First-principles data

compound & system & method & remark & result \\
\hline
adsorbed SiHCl3 on tetragonal MoSi2(112) (Si termination, 5.6 I/nm² preadsorbed) & 1.24 nm² cell & RPBE//rev-vdW-DF2 & the same calculation in rev-vdW-DF2 missed its lab check on clean surfaces; the surface itself rearranges; the search may have missed a lower arrangement of the layer & E_ads (negative if bound) 0.27 eV; change in adsorbate binding energy from the clean surface (positive = weakened, negative = strengthened) 0.05 eV \\
Al(N(CH3)2)3 adsorbed on Al/Ni-terminated NiAl(110) precovered with 3.0 CH2CHCH2 per nm² & 1.64 nm² cell & r²SCAN+rVV10//rev-vdW-DF2 & the same calculation in rev-vdW-DF2 missed its lab check on clean surfaces; the layer rearranges into a higher form than its reference, and a lower one may exist & E_ads (negative if bound) -1.62 eV; change in adsorbate binding energy from the clean surface (positive = weakened, negative = strengthened) 1.14 eV \\
O2 adsorbed on the Al/Cu-terminated (101) surface of θ-CuAl2 & - & optB88-vdW//rev-vdW-DF2 & the same calculation in rev-vdW-DF2 missed its lab check; some starts fell apart, so it may be short-lived & E_ads (negative if bound) -3.22 eV; ΔE_f [H2O(g)/H2(g) reference] 1.55 eV \\
NH2/AlN(0001) with OH and H2O on the top-layer Al atoms in a 3:1 ratio & coverage 1.00 per nm², intact & HSE06-D3//r²SCAN+rVV10 & not checked against measurements; the slab has an unscreened polarization field; the surface is metastable, as it has a lower form & adsorption energy E_ads (negative = exothermic) -0.43 eV \\
CH3CH(CH3)OH adsorbed on the Ru(0001) surface with 2.5 preadsorbed acetylacetonate ligands per nm² & 1.59 nm² cell, acac: acetylacetonate & optB88-vdW//rev-vdW-DF2 & the same calculation in rev-vdW-DF2 missed its lab check on clean surfaces & E_ads (negative if bound) -1.12 eV \\
MgCp2 adsorbed on bare monoclinic HfO2(001) & coverage 0.95 per nm², intact & HSE06-D3//r²SCAN+rVV10 & not checked against measurements; partly dissociated, with a bond stretched by over 18%; the surface is metastable, as it has a lower form; a bond of the surface opens & adsorption energy E_ads (negative = exothermic) -3.21 eV \\
acetic acid adsorbed on bare Si(111), with adatoms and rest atoms (2×2) & coverage 0.65 per nm², intact & HSE06-D3//r²SCAN+rVV10 & the same calculation in r2SCAN+rVV10 missed its lab check; at best metastable, as a reacted form is lower in r2SCAN+rVV10; a bond of the surface opens & adsorption energy E_ads (negative = exothermic) -1.10 eV \\
AlCl3 adsorbed on Al-terminated γ-TiAl(110) precovered with 8.8 Cl per nm² & 1.37 nm² cell & rev-vdW-DF2 & this method missed its lab check on clean surfaces; the surface itself rearranges; the layer rearranges into a higher form than its reference, and a lower one may exist; an adsorbed state may be short-lived; the layer has a lower arrangement that the search missed; the search may have missed a lower arrangement of the layer; may include a further rebuilding of the surface; the layer is metastable & E_ads (negative if bound) -0.83 eV; change in adsorbate binding energy from the clean surface (positive = weakened, negative = strengthened) 1.18 eV \\
SiHCl3 on NbSi2(10-12) with Si termination and an Br precoverage of 6.5 per nm² & 1.53 nm² cell & RPBE//rev-vdW-DF2 & the same calculation in rev-vdW-DF2 missed its lab check on clean surfaces; the surface itself rearranges & E_ads (negative if bound) 0.22 eV \\
CH3N(CH3)CH2C(CH3)O adsorbate on Ni2Al3(10-11), Al-terminated & - & optB88-vdW//rev-vdW-DF2 & the same calculation in rev-vdW-DF2 missed its lab check & E_ads (negative if bound) -3.31 eV; ΔE_form (ref. CH4(g), H2O(g), NH3(g), H2(g)) 2.03 eV \\
Mo(C6H6)2 on O-precovered Mo(110) (4.6 O/nm²) & 1.75 nm² cell & RPBE//rev-vdW-DF2 & the same calculation in rev-vdW-DF2 missed its lab check on clean surfaces & E_ads (negative if bound) 0.08 eV \\
SiH3N(CH3)2 adsorbed on Si-terminated Mo3Si(110) precovered with 5.9 I per nm² & 1.35 nm² cell & r²SCAN+rVV10//rev-vdW-DF2 & the same calculation in rev-vdW-DF2 missed its lab check on clean surfaces & E_ads (negative if bound) -0.41 eV \\
Ir(acac)(CO)2 on Ir(211) at a precoverage of 2.2 B per nm² & 1.82 nm² cell, acac: acetylacetonate & r²SCAN+rVV10//rev-vdW-DF2 & the same calculation in rev-vdW-DF2 missed its lab check on clean surfaces & E_ads (negative if bound) -4.02 eV \\
CO on the 2×1 Ge(100) surface, each dimer half SH- and half H-terminated, with the SH ends all on one side of the row & coverage 0.78 per nm², intact & HSE06-D3//r²SCAN+rVV10 & not checked against measurements & adsorption energy E_ads (negative = exothermic) -0.17 eV \\
SiH4* on CH3-precovered Si-terminated t-WSi2(112) (4.8 CH3 per nm²) & 1.24 nm² cell & rev-vdW-DF2 & this method missed its lab check on clean surfaces & E_ads (negative if bound) -0.17 eV; change in adsorbate binding energy from the clean surface (positive = weakened, negative = strengthened) 0.06 eV \\
RuCpEt(CO)2 adsorbed on bare Cu(111) & coverage 1.14 per nm², intact & vdW-DF2 & the same calculation in r2SCAN+rVV10 missed its lab check & adsorption energy E_ads (negative = exothermic) -0.51 eV \\
acetic acid adsorbed on bare zinc-blende ZnS(110) & coverage 0.82 per nm², intact & rev-vdW-DF2//r²SCAN+rVV10 & the same calculation in r2SCAN+rVV10 missed its lab check & adsorption energy E_ads (negative = exothermic) -0.91 eV \\
MeOH adsorbed on fluorinated α-Al2O3(0001), with 5.1 terminal F and 5.1 bridging F per nm² & coverage 0.73 per nm², intact & RPBE-D3//r²SCAN+rVV10 & not checked against measurements; a bond of the surface opens & adsorption energy E_ads (negative = exothermic) -1.24 eV \\
hexafluorobutadiene adsorbed on bare wurtzite ZnO(10-10) & coverage 0.75 per nm², intact & HSE06-D3//r²SCAN+rVV10 & not checked against measurements; a bond of the surface opens & adsorption energy E_ads (negative = exothermic) -2.00 eV \\
SiMe3(NMe2) adsorbed on β-Si3N4(10-10) with 4.5 NH2 and 4.5 NH per nm² & coverage 0.76 per nm², intact & rev-vdW-DF2//r²SCAN+rVV10 & not checked against measurements & adsorption energy E_ads (negative = exothermic) -0.65 eV \\
NO at bare θ-TaN(0001) with Ta termination & coverage 1.12 per nm², intact & rev-vdW-DF2 & the same calculation in r2SCAN+rVV10 missed its lab check; the surface is metastable, as it has a lower form; at best metastable, as a reacted form is lower in r2SCAN+rVV10 & adsorption energy E_ads (negative = exothermic) -4.70 eV \\
CH3 adsorbed on Ru/Si-terminated CsCl-type RuSi(110) precovered with 16.5 Ru per nm² & 0.97 nm² cell & r²SCAN+rVV10//rev-vdW-DF2 & the same calculation in rev-vdW-DF2 missed its lab check on clean surfaces; the program warned about an electronic state & E_ads (negative if bound) -3.02 eV; change in adsorbate binding energy from the clean surface (positive = weakened, negative = strengthened) -1.34 eV \\
cyclo[CH2CH2CH2CH2CH2CH2CH2CH2] adsorbed on Pt(111) & - & r²SCAN+rVV10//rev-vdW-DF2 & the same calculation in rev-vdW-DF2 missed its lab check & E_ads (negative if bound) -1.08 eV; ΔE_f [CH4(g)/H2(g) reference] 5.11 eV \\
Mo(CO)6 adsorbed on bare GaN(10-10) & coverage 1.01 per nm², intact & rev-vdW-DF2//r²SCAN+rVV10 & not checked against measurements & adsorption energy E_ads (negative = exothermic) -1.77 eV \\